Simulation summary

compound & functional & remark & Schottky barrier Φn [eV] & Schottky barrier Φp [eV] \\
\hline
YSi on Si(110), with As segregated at the interface & r2SCAN with HSE06 band edges & this method failed a lab check: a barrier's change on adding atoms & 0.450 & 0.669 \\